When a substrate-free brookite-type TiO₂ film ((001) orientation, 6 cation layers) (indexed on a 9.2 × 5.4 × 5.1 Å cell, with 1 × (3 O replaced by 2 N) on each face per 50 Å² cell) is calculated with PBEsol on r²SCAN+rVV10 geometries (remark: not checked against measurements), the E_surf (mean of both faces, relative to the crystal and free NH3 and H2O at 0 K) is 2.3 J m⁻², the substitution energy relative to the bare film per 3 O replaced with 2 N, with NH₃ as reactant and H₂O as product (negative if favourable) is 3.980 eV and the vacuum-level difference ΔE_vac between the two sides (absolute value) is 0.00 eV.

When Ir in place of one Ta atom 4.6 Å below the Ta(110) surface is calculated with BEEF-vdW on rescaled rev-vdW-DF2 geometries (remark: the same calculation in rev-vdW-DF2 missed its lab check on pure metals), the substitutional formation energy E_form (Ir supplied by solid iridium, Ta removed to solid tantalum) is -1.83 eV.

When a wurtzite Al₀.₆₇Sc₀.₃₃N(0001) film sandwiched between two Pt(111) electrodes under short-circuit boundary conditions (8 cation planes thick, ordered alloy with zigzag chains of the rarer cation, fcc Pt strained to fit the film, abrupt single-domain model, with Ta in place of the metal of the electrode's first plane at its top interface, polarized away from the top interface) is calculated with r²SCAN+rVV10 (remark: not checked against measurements; an electrode reconstructed), the through-thickness electric field in the film (positive along P, negative against it) is 8.4 MV/cm.

When the reaction SiHCl3* → SiHCl2* + Cl* on Si-terminated NbSi2(10-12) precovered with 11.7 F per nm² (1.53 nm² cell) is calculated with RPBE//rev-vdW-DF2 (remark: the surface itself rearranges; the layer rearranges into a lower form than its reference; the layer has a lower arrangement that the search missed; the barrier may be too high, as the path starts above the reactants' lowest state; counts from the reactant's rearranged layer; the top may be too high, as its layer is in a higher form than the reactant's; may include a further rebuilding of the surface; the reactant is unbound in this method, so this means little), the E_a from the adsorbed reactant is 2.02 eV.

We ran DFT (r2SCAN) on a Se-for-O substitution in monoclinic zirconium oxide (on the O site with 3 Zr neighbours at a mean 2.09 Å, net spin 1 μB at charge +3 and 0 μB at charge +2) (remark: it has rearranged away from the named sites; one charge is never the lowest (negative U); such values missed their lab check) and found that its structural relaxation energy of the q = +3 state from the atomic positions of the q = +2 state is 0.82 eV, its Huang–Rhys factor on the q = +3 potential energy surface, starting from the q = +2 structure is 19, its ħΩ (charge +3, +3/+2 configuration coordinate) is 34 meV, its structural relaxation energy of the q = +2 state from the atomic positions of the q = +3 state is 0.92 eV, its Huang–Rhys factor on the q = +2 potential energy surface, starting from the q = +3 structure is 22 and its ħΩ (charge +2, +3/+2 configuration coordinate) is 35 meV.

We ran r²SCAN on HSE06 geometries on the Rh interstitial in monoclinic hafnium dioxide (P2₁/c) (charge 0, spin 1/2, about C1 symmetry, nucleus: Hf with 7 O at 2.13 to 2.26 Å and 1 Rh at 2.46 Å, 2.46 Å from the atom with the most spin) (remark: hardly checked against measurements for such a metal; this charge is never the stable one; the isotropic part lacks core polarization) and found that its isotropic hyperfine coupling constant of ¹⁷⁷Hf is -17.2 MHz and its ¹⁷⁷Hf dipolar HFC A_dip (A∥ = A_iso + 2A_dip) is -1.22 MHz.

When the band of the bend of OH bonded to Si (mixed with the Si-O stretch of OH bonded to Si; motion of the slab's own bonds; the 3rd highest in wavenumber of 3 such; one mode per cell) at the reacting site after the step O-H* + HfCp(NMe2)3 → O-Hf(C5H5)(NMe2)2* + HNMe2 on (101) surface of α-cristobalite SiO₂ with 4.9 Q³ silanols/nm² (1.6 nm² cell) is calculated with DFT (PBEsol) (remark: such values missed their lab check in r2SCAN+rVV10; the product may have lower forms), the harmonic wavenumber is 978 cm-1.

When the etch step (*Si)(*SiF)SiF2 + H(g) → (*SiF)SiHF2 + *Si• (H• breaking the Si-Si back bond; once the site has reacted with 1 F2) on Si(110) with a single fluorine atom chemisorbed on each first-layer silicon atom (1.25 nm² cell) is calculated with HSE06-D3(BJ)//r²SCAN+rVV10 (remark: not checked against measurements), the E(product) − E(separated reactants) is -1.93 eV.

When the reaction 1/2 H2(g) → H(surface) on H adsorbed on clean Ir(111), coverage 23.6 nm⁻² (0.76 nm² cell) is calculated with RPBE//r²SCAN+rVV10 (remark: r2SCAN+rVV10 missed its lab check), the mean energy of reaction for raising the coverage from 15.7 per nm² to this value is 0.16 eV.

We ran TASK on r²SCAN geometries on Cl-substituted α-Ga₂O₃ (R-3c, 1.04% Cl on the O site, 6.5×10²⁰ cm⁻³) (periodic array of neutral dopants, at the undoped r2SCAN lattice, no spin-orbit coupling) (remark: not checked against measurements) and found that its Fermi level relative to the conduction band minimum in the rigid-band model of the undoped host with the same number of electrons is 0.822 eV and its rigid-band DOS at E_F of the host at the same n-type carrier concentration is 1.4e+21 per eV per cm³.

We ran B3LYP-D4/C-PCM on the second transition state in the aqueous oxidation of the Ge-Ge bond of Ge(OGeH3)2(GeH3)-GeH3 (a cluster model of germanium under its native oxide) by HO2⁻ (3 further explicit waters, etchant at 1 mol/L, multistep oxidation; at this point: Ge-O forms, Ge-Ge breaks and O-O breaks) and found that its d(Ge–Ge) for the bond to the leaving group is 2.630 Å and its modulus of the imaginary frequency ω_i is 492 cm-1.

We ran r²SCAN ΔSCF on a Li-for-Ga substitution next to a N vacancy defect in gallium(III) nitride (charge +1, atom: Ga with 3 N at 1.86 to 1.88 Å, 2.3 Å from the defect) (remark: such values missed their lab check, which had only other elements) and found that its Ga 2p BE shift vs. pristine crystal is 1.34 eV, its initial-state contribution to the Ga 2p core-level shift relative to the perfect crystal is 1.48 eV and its core-hole screening component of the gallium 2p XPS chemical shift vs. the defect-free crystal is -0.14 eV.

When an N atom (bonded to 2 C and Hf, and to Al of the surface) of intact adsorbed Hf(NMe2)4 on AlN(10-10), with one F on each top Al and one H on each top N (coverage 1.08 per nm²) is calculated with HSE06 ΔSCF on r²SCAN+rVV10 geometries (remark: its lab check passed, but had no case like this), the BE(N 1s) relative to E_vac of the surface prior to adsorption (single-line experimental calibration) is 404.16 eV and the N 1s binding energy shift relative to the substrate peak is 0.59 eV.

When gaseous GaH3(PH3) (name: trihydrido(phosphine)gallium) is calculated with G0W0@ωB97X-D3(BJ)//ωB97X-D3(BJ), the binding energy of occupied level 1 counted down from the HOMO, degenerate levels counted once is 10.4 eV.

When initially pristine α-Al₂O₃(11̄02) with HBr adsorbed at 4.1 nm⁻² (1.22 nm² cell) is calculated with r²SCAN+rVV10, the valence band maximum of the slab's upper half relative to vacuum is -7.96 eV and the lowest empty level of the top half of the slab, measured from vacuum is -2.83 eV.

When the ZrN(100)-supported Pd_6 cluster (bare support) (lowest form found, unreacted with the surface) is calculated with r²SCAN+rVV10 (remark: this method missed its lab check; the program warned about an electronic state), the ΔE for detaching one adatom to infinite separation on the surface is 0.43 eV.

We ran hybrid DFT (HSE06) on Mo at a substitutional site in carbon (Fd3̄m) (charge -1, spin 1/2, about D2d symmetry, nucleus: Mo with 12 C at 1.86 to 2.59 Å, part of the defect and with the most spin) (remark: transition-metal guests' couplings missed their lab check; the orbital term is left out, and may be large) and found that its isotropic hyperfine coupling constant a_iso of ⁹⁵Mo is 47.0 MHz and its molybdenum-95 axial hyperfine coupling b (A∥ = a + 2b) is -23.4 MHz.

We ran PBEsol ΔSCF on r²SCAN+rVV10 geometries on a C atom (bonded to 3 H and Si; one of 2 alike) of intact adsorbed SiMe2(NMe2)2 on fluorinated hexagonal (wurtzite) ZnO(101̄0) with a surface F density of 11.9 nm⁻² (coverage 0.75 per nm²) (remark: its lab check passed, but had no case like this; the surface is metastable, as it has a lower form; a bond of the surface opens) and found that its BE(C 1s) relative to E_vac of the surface prior to adsorption (single-line experimental calibration) is 290.92 eV.

When an O atom (bonded to 2 Ga and 1 Zn; 2.69 Å from the defect) at an O vacancy holding one H (charge -1; as H on metal; the missing O was bonded to 1 In and 2 Ga; nearest metals Ga at 1.7 Å, In at 1.8 Å, Ga at 2.1 Å, Ga at 3.0 Å and Ga at 3.5 Å) in amorphous indium gallium zinc oxide with an atomic ratio of In:Ga:Zn = 2:3:1 is calculated with DFT (r2SCAN) (remark: not checked against measurements; a learned potential made the glass; the structure isn't a minimum in HSE06; metals trap two of the electrons, and in HSE06 such forms are almost never as stable as charge +1; includes a lasting rearrangement of the glass; without the cell's charged background, about 0.2 eV higher per unit of positive charge; with the core hole its sign may differ), the O 1s XPS binding energy shift (initial-state approximation) referenced to the mean of all O sites in the defect-free film is 0.14 eV and the O 1s BE shift (initial state only, same atom, defective minus pristine) is -0.15 eV.

When SiBrCH₃ adsorbed on silicon-terminated ZrSi₂(021) (lattice axes c < a < b) is calculated with rev-vdW-DF2, the Bader net charge Q_ads is -0.09 e, the work-function difference between the surface with and without the adsorbate, one adsorbate per 0.92 nm² is -0.28 eV and the highest unscaled harmonic adsorbate frequency ω_max is 3032 cm-1.

We ran HSE06 on r²SCAN geometries on a Zn atom (bonded to 4 O at 1.97 to 2.06 Å) in amorphous In-Ga-Zn oxide (In:Ga:Zn = 2:1:3) (defect-free, quenched sample 4) (remark: such values missed their lab check; a learned potential made the glass) and found that its ⁶⁷Zn NMR quadrupolar coupling parameter C_Q is -11.0 MHz.

We ran optB88-vdW//rev-vdW-DF2 on Mo(N(CH3)2)4 adsorbed on Mo(110) precovered with 9.1 CO per nm² (1.75 nm² cell) (remark: the same calculation in rev-vdW-DF2 missed its lab check on clean surfaces; an adsorbed state may be short-lived; it binds differently on the clean surface) and found that its weakening of adsorption relative to the clean surface (positive if weaker) is 0.95 eV.

We ran harmonic transition-state theory on RPBE//rev-vdW-DF2 on the reaction Hf(MeCp)2* → Hf(MeCp)* + (MeCp)* on Si-terminated HfSi(210) (axes b < c < a) and found that its 200 °C forward rate constant, log10(k/s⁻¹) is 7.6, its 300 °C forward rate constant, log10(k/s⁻¹) is 8.6, its 400 °C forward rate constant, log10(k/s⁻¹) is 9.3 and its log10 of the reverse rate constant in s⁻¹ at 300 °C, per site at unit coverages is 3.1.

When CH₄ dissociation to CH₃ + H on Rh(211) with 7.5 preadsorbed CH₃ per nm² (1.07 nm² cell) is calculated with rev-vdW-DF2 (remark: this method missed its lab check on clean surfaces' barriers), the E_a from the adsorbed reactant is 1.33 eV, the activation barrier for the back reaction starting from separately adsorbed products is 0.41 eV, the transition-state energy referenced to the vapour-phase reactant is 1.20 eV and the change in transition-state energy from the clean surface, with both energies relative to the gas is 0.98 eV.